DFT results

Task: estimate the DFT (PBEsol) result for Ta4W3Ru in Fmmm, No. 69.
Answer: volume 16 Å³ per atom

Q: What does DFT (PBEsol) give for Co3Pd in Imm2, No. 44?
A: The density of states within about 0.2 eV of the Fermi level is 0.909 states/eV per atom, the mean Fermi velocity is 3.362 10⁵ m/s, the spin polarisation near the Fermi level is -68.80 % and the largest spin moment on one atom is 1.738 μB.

Task: estimate the r2SCAN meta-GGA result for ZrSnSe2S2 in P-4 (+2.4% biaxial strain in the (110) plane) (remark: doubtful).
Answer: hole mass (harmonic mean over directions) 1.948 m_e

Task: estimate the r2SCAN meta-GGA result for cobalt digermanide in P4_2/mnm, No. 136 (+2% biaxial strain in the (001) plane).
Answer: strain normal to the (001) plane -2.070 %

Q: What does DFT-LDA give for magnesium metasilicate post-perovskite (+1.2% uniaxial strain along [100])?
A: The computed band gap is 4.9 eV.
In experiments on unstrained MgSiO3 (enstatite, Pbca), the band gap is 8.8 eV (300 K, normal-incidence specular reflectance).

Task: estimate the PET-OMAD-S (machine-learned potential) result for AgZn5 in Cmmm, No. 65.
Answer: bulk modulus 110 GPa

Q: What does r2SCAN meta-GGA give for Ti4SnN2 in Cmcm, No. 63?
A: The density of states within about 0.4 eV of the Fermi level is 0.514 states/eV per atom.

Q: What does r2SCAN meta-GGA give for ordered Mg0.375Hg0.625S0.875Se0.125 in P3m1, No. 156 (remark: doubtful: the gap is so narrow that the bands may be crossed or inverted)?
A: The computed band gap is 0.1 eV.

Q: What does HSE06 hybrid DFT give for Ac2SeH4 in R-3m, No. 166?
A: The formation energy is -1.1 eV per atom.

Q: What does HLE16 give for C6H8N2O2 in P21/c?
A: The computed smallest direct gap is 2.390 eV.

Q: What does DFT (PBEsol) give for LuPtC2 in P4/nmm, No. 129?
A: The density of states within about 0.2 eV of the Fermi level is 0.265 states/eV per atom.

Q: What does MACE-MPA-0 (machine-learned potential) give for Ni2CoCuIn2 in P3m1?
A: The lowest optical phonon at the zone centre (negative if imaginary) is 91.17 cm⁻¹.

Q: What does SevenNet-l3i5 (machine-learned potential) give for Al5Ga2P6As in R3m, No. 160 (remark: without LO-TO splitting)?
A: The highest zone-center phonon is 420 cm⁻¹.

Q: What does DFT (PBEsol) give for Co3CuAl3 in R3m, No. 160 (remark: doubtful)?
A: The lattice constant a is 2.654 Å, the lattice constant c is 42.29 Å, the density is 6.205 g/cm³, the mean distance to the nearest neighbour is 2.453 Å, the shortest distance from Co to its first shell of neighbours is 2.392 Å and the longest distance from Co to its first shell of neighbours is 2.654 Å.

Q: What does rev-vdW-DF2 give for ScMn2Ga5 in I4/mmm (spins ferromagnetic)?
A: The magnetic moment is 0.5 μB per atom.

Task: estimate the PET-OMAD-S+D3(BJ) (machine-learned potential) result for MgZn5S3Te3 in P3m1, No. 156.
Answer: elastic constant C44 20.39 GPa, Poisson's ratio (Hill average) 0.329, longitudinal speed of sound in a polycrystal 4.360 km/s, transverse speed of sound in a polycrystal 2.202 km/s and elastic Debye temperature 257.4 K

Task: estimate the LDA (VWN) result for MgSe2 in P-3m1, No. 164.
Answer: mean Fermi velocity 4.004 10⁵ m/s

Q: What does SevenNet-0 (machine-learned potential) give for TaNb5Mo6 in Immm, No. 71?
A: The bulk modulus is 226 GPa.

Task: estimate the HSE06 hybrid DFT result for ordered Sr0.5Ca0.5Co2N2 in I422, No. 97.
Answer: computed band gap 0.0 eV

Task: estimate the rev-vdW-DF2 result for ordered Hf0.8Zr0.2S2 in C2/m, No. 12.
Answer: volume 22 Å³ per atom

Task: estimate the DFT (PBEsol) result for Rb2AgCrI6 in P-3m1, No. 164.
Answer: computed band gap 0.7 eV

Q: What does GFN1-xTB (tight binding) give for Ga3PAs2 in I-4m2?
A: The lowest optical phonon at the zone centre (negative if imaginary) is 61.85 cm⁻¹.

Task: estimate the SevenNet-0 (machine-learned potential) result for Ca2CoNi3 in C2/m, No. 12 (+3.6% uniaxial strain along [010], other dimensions held).
Answer: energy relative to the unstrained cell 7.883 meV/atom and uniaxial stress, positive in tension 4.346 GPa

Task: estimate the BEEF-vdW result for BaScIrO6 in P312.
Answer: formation energy -2.0 eV per atom